Crystal	Theory	Remark	Static dielectric constant
glassy Sn0.76Ga0.24O1.88	r2SCAN	a learned potential made the glass	14.2